## initially bare Si(111), with adatoms and rest atoms (2×2), after adsorbing 7.8 HF per nm², 1.53 nm² cell
HSE06//r²SCAN+rVV10 results
remark: a rebuilt layer, which a real surface needn't reach; r2SCAN+rVV10 missed its lab check on level shifts
modification-induced vacuum level shift, measured against the potential deep inside the slab: 1.11 eV

## a rearranged form of hydroxylated tetragonal SrTiO3(001), SrO-ended, with OH that bridge two Sr and lattice OH, after replacing 1.7 OH per nm² by Br, 1.21 nm² cell
r²SCAN+rVV10 results
modification-induced vacuum level shift, measured against the potential deep inside the slab: 1.61 eV

## 4H-SiC(0001)–H (one H per topmost Si) after I substitution at 9.2 sites per nm², 0.98 nm² cell
RPBE//r²SCAN+rVV10 results
remark: a rebuilt layer, which a real surface needn't reach; on the hexagonally stacked one of this polytype's two terraces; r2SCAN+rVV10 missed its lab check on level shifts
modification-induced vacuum level shift, measured against the potential deep inside the slab: 0.68 eV

## GaN(101̄0) with all top-layer Ga capped by one F and all top-layer N by one H, plus 1.0 adsorbed HF per nm², 0.99 nm² cell
RPBE//r²SCAN+rVV10 results
modification-induced vacuum level shift, measured against the potential deep inside the slab: 0.07 eV